With HSE06, we obtain for CaHf5Al2N2 (space group P-1) (far pair) a density of states within about 0.4 eV of the Fermi level of 0.389 states/eV per atom. Calculations on a neutral Re vacancy (6-fold site) in Re3P4 (space group P-1) (35-atom cell, Re-rich) with PBEsol yield a formation energy of 2.1 eV. Calculations on a neutral P vacancy (VP) (6-fold site) in Ni4Sc3P4 (space group C2/m) (33 atoms per supercell, pure elements as reference) with PBEsol yield a formation energy of 3.7 eV. Calculations on NaAsS2 (space group C2/c) with HSE03 yield a mean electron effective mass of 0.42 m_e. With PBEsol, we obtain for Co substituting for Cu (CoCu) in CuAuRh2Sc4 (space group R-3m) (1 in every 4 substituted) a substitution energy of -0.1 eV. Calculations on a neutral Pt vacancy (VPt) (site 2 of 4) in Zn2Pt9Nb (space group P4/mmm) (24-site supercell) with r²SCAN+SOC yield a density of states within about 0.4 eV of the Fermi level of 0.609 states/eV per atom. With r²SCAN+SOC, we obtain for a neutral Au-on-Zn antisite defect (AuZn) (site 1 of 3) in Al3Zn4AuLa2 (space group P-4m2) (30 atoms per supercell, pure elements as reference) (remark: doubtful: it includes the strain energy of another functional's geometry) a formation energy of -0.8 eV. Calculations on a neutral Mn vacancy in Mn2RuC6N6 (space group P-31m) (30-atom cell) with r²SCAN+rVV10 yield a net spin moment of the cell of 3 μB and a largest spin moment on one atom of 4.396 μB. Calculations on Sb substituting for Se (SbSe) (site 6 of 6) in ZnMgSe2 (space group P3m1) (x_Sb = 5.56%) with LDA yield a net spin moment of the cell of 0.970 μB and a largest spin moment on one atom of 0.492 μB. Calculations on the (100) surface of Cs2TlSb (space group Imm2) (11.5 Å film) with r²SCAN yield a mean distance to the nearest neighbour of 3.388 Å, a distance between the film's outermost nuclei of 13.44 Å and a shortest distance between two atoms of 2.786 Å. Calculations on a neutral Ti-on-Mo antisite defect (TiMo) (site 2 of 2) in Mo3TiTe8 (space group Cm) (24 atoms per supercell, pure elements as reference) with r²SCAN (remark: doubtful: it includes the strain energy of another functional's geometry) yield a formation energy of -1.1 eV. Calculations on P substituting for S (PS) (site 3 of 3) in Cd3MgS3Se (space group Pm) (1 in every 12 substituted) with HSE06 (remark: doubtful: it includes the strain energy of another functional's geometry) yield a substitution energy of 3.1 eV. With rev-vdW-DF2, we obtain for MoVNbSi (space group Ama2) (remark: doubtful: it includes the strain energy of another functional's geometry) a formation energy of -0.4 eV/atom. Calculations on Mn substituting for W in CaWO4 (space group I41/a) (25% Mn) with r²SCAN yield a net spin moment of the cell of 1 μB and a largest spin moment on one atom of 0.827 μB. Calculations on PtSr3 (space group P6322) with HSE06 yield an elastic constant C44 of 12.52 GPa, a Poisson's ratio (Hill average) of 0.257, a longitudinal speed of sound in a polycrystal of 2.852 km/s, a transverse speed of sound in a polycrystal of 1.631 km/s and an elastic Debye temperature of 154.2 K. With r²SCAN, we obtain for the (10-11) surface of D019 WIr3 (space group P63/mmc) (16.1 Å film) a mean distance to the nearest neighbour of 2.658 Å, a distance between the film's outermost nuclei of 15.35 Å and a shortest distance between two atoms of 2.585 Å.